Task: estimate the optB86b-vdW result for Hf2Te3Se3 (space group Pm) (remark: doubtful).
Answer: density of states N(E) averaged over approximately EF ± 0.4 eV 0.252 states/eV per atom

Q: What does DFT (PBEsol) give for P substituting for Bi (site 2 of 2) in BaBiO3 (space group P-1) (1 in 6)?
A: The density of states N(E) averaged over approximately EF ± 0.4 eV is 0.075 states/eV per atom.

Q: What does HSE06 hybrid DFT give for a tantalum-on-hafnium substitution in tetragonal HfSb2 (space group P4/nmm) (1/8 substitution)?
A: The density of states N(E) averaged over approximately EF ± 0.4 eV is 0.277 states/eV per atom.

Task: estimate the r2SCAN meta-GGA result for a neutral lanthanum-on-zinc antisite defect in hexagonal La5ZnPb3 (space group P63/mcm) (36 atoms/cell).
Answer: density of states N(E) averaged over approximately EF ± 0.4 eV 1.085 states/eV per atom

Q: What does BEEF-vdW give for Zr substituting for Cu in SrCuO2 (space group Cmcm) (1 in 8)?
A: The density of states N(E) averaged over approximately EF ± 0.4 eV is 0.295 states/eV per atom.

Q: What does r2SCAN meta-GGA give for the (10-10) surface of Pt (space group P63/mmc) (9.5 Å film)?
A: The density of states N(E) averaged over approximately EF ± 0.4 eV is 1.149 states/eV per atom.

Q: What does r2SCAN+SOC give for hexagonal La2PdAgGe2 (space group P-6m2)?
A: The density of states N(E) averaged over approximately EF ± 0.4 eV is 0.573 states/eV per atom.

Task: estimate the optPBE-vdW result for tetragonal TaCo3 (space group I4/mmm).
Answer: density of states N(E) averaged over approximately EF ± 0.4 eV 1.259 states/eV per atom

Task: estimate the SOGGA11 result for a neutral molybdenum-site vacancy (next to 2 Mo, 2 Nb and 4 Ti) in tetragonal Ti2NbMo5 (space group I4/mmm) (32 atoms/cell).
Answer: density of states N(E) averaged over approximately EF ± 0.4 eV 1.029 states/eV per atom

Q: What does r2SCAN+SOC give for a neutral C interstitial in Pt3Cu8 (space group C2/m) (33-atom cell)?
A: The density of states N(E) averaged over approximately EF ± 0.4 eV is 0.367 states/eV per atom.

Task: estimate the GFN1-xTB (tight binding) result for rhombohedral WSi4C5 (space group R3m) (remark: doubtful: the cell's symmetry or starting geometry may have kept it from a lower structure).
Answer: density of states N(E) averaged over approximately EF ± 0.4 eV 0.182 states/eV per atom

Task: estimate the M11-L result for trigonal Sr3TiAl2O9 (space group P-3m1).
Answer: density of states N(E) averaged over approximately EF ± 0.4 eV 0.551 states/eV per atom

Q: What does vdW-DF2 give for orthorhombic HfMnInS3 (space group Cmcm) (remark: not the ground state)?
A: The density of states N(E) averaged over approximately EF ± 0.4 eV is 0.441 states/eV per atom, the degree of spin polarisation around EF is -72.42 % and the maximum atom-resolved spin moment is 3.539 Bohr magnetons.

Task: estimate the r2SCAN meta-GGA result for cubic CrMnCoSi (space group F-43m) (remark: doubtful: the run may have ended in a false, metastable or unconverged electronic or spin state).
Answer: density of states N(E) averaged over approximately EF ± 0.4 eV 0.565 states/eV per atom, degree of spin polarisation around EF -0.23 % and maximum atom-resolved spin moment 3.458 Bohr magnetons

Q: What does AM05 give for Ag2Sb2SeS5 (space group Cm)?
A: The density of states N(E) averaged over approximately EF ± 0.4 eV is 0.421 states/eV per atom and the energy relative to the composition-weighted average of AgSbSe3 and AgSbS3 in their C2/m forms is 11.56 meV/atom.

Task: estimate the HISS result for an iron-on-rhodium substitution in cubic TiIr6Rh (space group Fm-3m) (1/4 substitution).
Answer: density of states N(E) averaged over approximately EF ± 0.4 eV 0.501 states/eV per atom, degree of spin polarisation around EF -13.61 % and maximum atom-resolved spin moment 3.709 Bohr magnetons